DFT results

Task: estimate the WC result for a (0001)-oriented film of NiCu2Al2 (slab thickness of about 10 Å, indexed in the ordered cell, Al atoms nearest the surface replaced with Mg).
Answer: near-Fermi-level density of states (DOS, window half-width ≈ 0.2 eV) 0.621 states/eV per atom